{"formula": "second transition state in the aqueous cleavage of the Al-N bond of [Al(OH)3-NH2]⁻ (a cluster model of AlN in an alkali) by H3PO4", "case": "3 further explicit waters, etchant at 1 mol/L, a path on which the metal first binds the new group; at this point: Al-N breaks", "xc": "B3LYP-D4/C-PCM", "Al-N bond distance (bond to the leaving group) [angstrom]": 3.109, "abs(ν_imag) [cm⁻¹]": 110}
{"formula": "gaseous SiI(OMe)3", "case": "name: iodotrimethoxysilane", "xc": "ωB97M-V//ωB97X-D3(BJ)", "energy of the optimised cation relative to the vertically ionised molecule [eV]": -0.58}
{"formula": "N on O's site in amorphous In-Ga-Zn oxide (In:Ga:Zn = 2:2:1)", "case": "charge 0, with N bonded to Ga at 1.89 Å, Zn at 1.98 Å, In at 2.18 Å", "xc": "r2SCAN", "remark": "a learned potential made the glass", "q_Bader of that N [e]": -1.15}
{"formula": "intermetallic RhAl", "sg": "Pm-3m", "case": "N bound to the Rh vacancy", "xc": "r2SCAN", "remark": "not checked against measurements", "common logarithm of the vacancy content per matrix atom that puts half of the N in N–vacancy complexes at 100 °C": -32.7, "common logarithm of the vacancy content per matrix atom that puts half of the N in N–vacancy complexes at 400 °C": -18.2, "common logarithm of the vacancy content per matrix atom that puts half of the N in N–vacancy complexes at 800 °C": -11.5}
{"formula": "bare amorphous Al2O3", "case": "reaction SiMe3(NMe2) → SiMe3* + NMe2* (SiMe3(NMe2) = (dimethylamino)trimethylsilane), 1.11 nm² cell", "xc": "rev-vdW-DF2//r2SCAN+rVV10", "remark": "r2SCAN+rVV10 missed its lab check on barriers; one patch of a glass that a learned potential made", "activation barrier relative to the adsorbed state [eV]": 0.43, "ΔE‡ relative to the separated reactants [eV]": -1.33}
{"formula": "glassy SiO2", "case": "one Ar atom, at one cell's lowest site, centred 3.28 Å from the nearest atom of the undisturbed glass, closest contact Ar to O 3.30 Å, at rest", "xc": "r2SCAN+rVV10", "remark": "a learned potential made the glass", "highest harmonic eigenfrequency of the guest with the glass immobilised [cm⁻¹]": 70, "2nd highest guest harmonic frequency in the frozen-host approximation [cm⁻¹]": 50, "ω_harm of the guest (3rd highest mode, fixed host) [cm⁻¹]": 30}
{"formula": "gas-phase reaction Zr(NMe2)3(OtBu) → Zr(NMe2)3 + OtBu", "xc": "a collision-limit estimate on PBE0-D3(BJ)", "remark": "not checked against measurements", "upper-bound log10 k(p→∞) at 200 °C, with k in s⁻¹": -32.9, "upper-bound log10 k(p→∞) at 300 °C, with k in s⁻¹": -23.7, "upper-bound log10 k(p→∞) at 400 °C, with k in s⁻¹": -17.3}
{"formula": "H interstitial in amorphous Ga-Zn-O (Ga:Zn = 1:2)", "case": "mean over samples", "xc": "HISS + transition-state theory with r2SCAN prefactors", "remark": "a learned potential made the glass; the activation energy is too high, to judge by measurements", "log10 of the effective defect diffusivity in cm²/s at 100 °C, Fermi level at the conduction band minimum, including trapping at charge -1": -23.4, "log10 of the effective defect diffusivity in cm²/s at 200 °C, Fermi level at the conduction band minimum, including trapping at charge -1": -18.7, "log10 of the effective defect diffusivity in cm²/s at 300 °C, Fermi level at the conduction band minimum, including trapping at charge -1": -15.6, "log10 of the effective defect diffusivity in cm²/s at 400 °C, Fermi level at the conduction band minimum, including trapping at charge -1": -13.4}
{"formula": "indium gallium zinc oxide (InGaZnO4)", "sg": "P2/m", "case": "tin at the gallium position paired with nitrogen at the oxygen position, with its cations ordered, in its lowest form at each charge", "xc": "r2SCAN", "remark": "the supercell may bias an open shell's anisotropy; not checked against measurements", "lowest principal value of the elastic dipole tensor for q = +1, EF = E_VBM (positive = expansive) [eV]": 9.2, "P2 (principal elastic dipole components ordered P1 ≤ P2 ≤ P3, positive = expansive), q = +1, EF = E_VBM [eV]": 10.1, "largest principal value of the elastic dipole tensor in charge state +1 with the Fermi level at the VBM (positive for lattice expansion) [eV]": 15.5}
{"formula": "amorphous In-Zn oxide (In:Zn = 1:1)", "case": "O atom (bonded to 3 In; to 3 In and 1 Zn without the defect; 1.94 Å from the defect) at an O vacancy (charge +2; the missing O was bonded to 4 In; nearest metals In at 1.8 Å, In at 2.3 Å, In at 2.7 Å, In at 2.7 Å and In at 3.4 Å)", "xc": "HSE06 on r2SCAN geometries", "remark": "such values missed their lab check; a learned potential made the glass; the structure isn't a minimum in HSE06; includes a lasting rearrangement of the glass", "¹⁷O quadrupolar coupling constant C_Q [MHz]": 3.22}
{"formula": "the Σ29 (423)[11-2] symmetric tilt grain boundary in bcc Nb", "xc": "r2SCAN", "remark": "this method missed its lab check", "grain boundary formation energy [J m⁻²]": 1.09, "interfacial excess volume per unit area [angstrom]": 0.10}
{"formula": "aqueous reaction of HF with Si(OH)3–NH2 (a molecular model of silicon nitride) to cleave the Si–N linkage", "case": "3 further explicit waters, etchant at 1 mol/L, associative path", "xc": "ωB97M-V/SMD//B3LYP-D4", "remark": "this method missed its lab check; the change with temperature is unreliable; ωB97M-V's Si-N barriers are far below those from measured etch rates", "Δ‡G at 80 °C (greatest increase from the reactants or any preceding local minimum) [kJ/mol]": 19.0, "decadic logarithm of the Eyring–Polanyi rate per bond in s⁻¹ at 80 °C with etchant at 1 mol dm⁻³": 10.1}
{"formula": "free-standing ZrO2 slab (parent phase: tetragonal P42/nmc, orientation: (001), cation layers: 4)", "case": "indexed on a 3.6 × 3.6 × 5.2 Å cell, bare", "xc": "r2SCAN+rVV10", "remark": "not checked against measurements", "surface energy γ (mean of both faces) [J m⁻²]": 1.6, "energy measured from that of the bulk P21/c monoclinic structure [meV per cation]": 718.0, "E(parent bulk) − E(monoclinic P21/c bulk) [meV per cation]": 60.9, "absolute vacuum-level difference between the two surfaces [eV]": 0.00}
{"formula": "zinc-blende Si0.5Ge0.5", "case": "carbon interstitial, an ordered alloy, charge +1, spin 1/2, about C2v symmetry", "xc": "DD-PBE0 on HSE06 geometries", "remark": "sensitive to the k-mesh", "total spin-up minus spin-down population of the C atoms [electrons]": 0.44, "total spin-up minus spin-down population of the Ge atoms [electrons]": 0.30, "total spin-up minus spin-down population of the Si atoms [electrons]": 0.26}
{"formula": "tetragonal SrTiO3", "sg": "I4/mcm", "case": "F on O's site, charge +1, on the O site with 2 Ti at 1.96 Å and 4 Sr at 2.67 to 2.85 Å", "xc": "r2SCAN", "remark": "such values missed their lab check", "O 1s ΔBE (initial state, defective minus perfect crystal, 8-atom average at 2.7 Å from the defect center) [eV]": 0.04, "O 1s binding energy shift relative to defect-free bulk in the initial-state approximation (single atom 3.7 Å from the defect centre) [eV]": 0.08, "O 1s ΔBE (initial state, defective minus perfect crystal, 2-atom average at 3.9 Å from the defect center) [eV]": 0.43, "O 1s binding energy shift relative to defect-free bulk in the initial-state approximation (single atom 5.5 Å from the defect centre) [eV]": 0.15}
{"formula": "gas-phase reaction WCl5 + NH3 → WCl4(NH2) + HCl", "xc": "CCSD(T)//PBE0-D3(BJ)", "remark": "not checked against measurements; spin-orbit coupling is treated only roughly; the barrier from the reactants' complex may be much higher", "single-step enthalpy barrier at 298 K from separated reactants [kJ/mol]": 15.2}